Calculated properties

formula  method  largest atomic spin magnetic moment [Bohr magnetons]
NaCl-type SmO  DFT-PBEsol  5.479